LAK run on Li6VSbO8 [P2] (remark: doubtful: it includes the strain energy of another functional's geometry) finished: energy of mixing from Li3VO4 and Li3SbO4 in the P2/c structure = 8.168 meV/atom